Calculated properties

Crystal & Symmetry & Theory & Reuss bulk modulus at 300 K by PBEsol [GPa] \\
\hline
cubic Y-Pd-Ga compound Y$_{4}$PdGa$_{12}$ & Im$\bar{3}$m & PBEsol, Reuss's bound at 300 K & 82.3 \\
SrAlSi & P-6m2 & PBEsol, Reuss's bound at 300 K & 49 \\